{"formula": "O vacancy near the monoclinic-HfO2(001)/amorphous-SiO2 interface", "case": "2.2 Å into the amorphous SiO2 from interface 1, total charge 0, reaction: among the atoms of Si-Si + NH3, a step that breaks Si-Si and N-H and forms Hf-O, Hf-N, Hf-O, Si-O and Si-H", "xc": "DFT-r2SCAN", "remark": "one path at one site in one model; not checked against measurements", "energy of the initial state relative to the neutral site alone and NH3 in the gas [eV]": -0.42, "energy of the final state relative to the neutral site alone and NH3 in the gas [eV]": -2.69}